Calculated properties

- orthorhombic Al2PtTi [Pmn2_1]: DFT-PBEsol formation energy -0.7 eV atom⁻¹
- PdCrO2 [C2/m], +3% uniaxial strain along [010], other dimensions held: HSE03 magnetic moment per atom 0.0 μB/atom
- cubic rubidium cadmium fluoride (RbCdF3) [Pm-3m]: DFT-PBE (remark: doubtful: it includes the strain energy of another functional's geometry) formation energy -2.4 eV atom⁻¹
- orthorhombic O8Si2SnTi [Cmmm]: DFT-r2SCAN (remark: without LO-TO splitting) top zone-centre optical mode 869 cm^-1
- WCl6 [Im-3m], +1% biaxial strain in the (001) plane: DFT-HSE06 computed minimum direct energy gap 2.779 eV
- rock-salt GeC [Fm-3m], -1.5% biaxial strain in the (001) plane: DFT (LDA) lowest zone-center optical phonon frequency (negative if imaginary) -136.6 cm^-1
- YLuSe2F2 [R-3m]: DFT-PBEsol V/N 20 A^3/atom
- orthorhombic Al2N6Sc3Y [Pmm2]: vdW-DF2 (remark: doubtful) electron band mass 0.35 m0
- rhombohedral GaO3Sc [R32]: MACE-MPA-0 (machine-learned potential) B_0 177 GPa
- monoclinic ordered Ge0.25Si0.75O2 [C2], uniaxial strain ∥ [010]: -1.5%: DFT-PBEsol electron band mass 0.59 m0
- cubic ordered Ge0.5Si0.5O2 [F-43m]: rigid-ion Morse (force field) V/N 19 A^3/atom
- SiGeN2O [P21]: DFT-PBEsol V/N 13 A^3/atom